Computed values

## NH$_{2}$/NH-terminated β-Si$_{3}$N$_{4}$(0001) (6.0 NH$_{2}$ nm⁻², 6.0 NH nm⁻²), band of the antisymmetric N-H stretch of NH2 bonded to Hf (the higher in wavenumber of 2 such; one mode per cell) at the reacting site after the step N-HfCl2(NH2)* + NH3 → N-HfCl(NH2)2* + HCl (earlier: HfCl4 binds at N-H and loses Cl as HCl, then NH3 replaces the grafted group's Cl with NH2, releasing HCl), simulation cell of 1.5 nm²
rev-vdW-DF2 results
remark: the product may have lower forms
average length of the stretching bonds: 1.022 angstrom

## La$_{2}$O$_{3}$(0001) (hexagonal, hydroxylated, 10.0 OH/nm²), band of the antisymmetric La-O stretch of O bonded to Hf and three La (mixed with the Hf-O stretch of OH bonded to Hf and two La; skeletal bend at La bonded to eight O; one mode per cell) at the reacting site before the step O-HfCl3* + H2O → O-HfCl2(OH)* + HCl (earlier: HfCl4 binds at O-H and loses Cl as HCl), simulation cell of 1.2 nm²
PBEsol results
remark: one of several forms of this termination
average length of the stretching bonds: 2.488 angstrom